DFT results

PBEsol at r2SCAN's lattice run on rutile SnO2 [P42/mnm], Ga on Sn's site next to N on O's site, charge +4, C1 symmetry finished: average distance between the defect N atom and 2 neighboring O atoms = 1.270 Å